Si(111) terminated with one H per outermost Si atom, etch step (*Si)3SiH + HF(g) + H2O(g) → (*Si)2SiHF + *SiH + H2O(g) (HF breaking the Si-Si back bond, with H2O as the proton's relay), surface area of 1.15 nm² per cell / r²SCAN+rVV10 / ν_imag of the transition state (lower bound): 1072 cm-1
bare RuAl(110), I atom (in ISi; bonded to Si) of reacted SiI4 (split into ISi (on Ru) and 3 × I (on Ru)), coverage 1.00 per nm² / r²SCAN ΔSCF on r²SCAN+rVV10 geometries (remark: not checked against measurements; other products may be lower) / initial-state component of the I 3d5/2 binding energy shift with respect to I bound to Si in gaseous SiI₄, vacuum-referenced by adding the adsorbate-free surface's work function: -0.04 eV
the gas-phase dissociation AlHMe2⁻ → AlHMe⁻ + CH3 / ωB97M-V//ωB97X-D3(BJ) (remark: not checked against measurements; the ion is at best metastable) / energy of dissociation at 0 K: 2.55 eV
gaseous MoCl2(CO)3⁺, doublet, cation of: tricarbonyldichloromolybdenum / B2GP-PLYP-D3(BJ)//ωB97X-D3(BJ) / electronic energy of the quartet relative to the doublet: 0.51 eV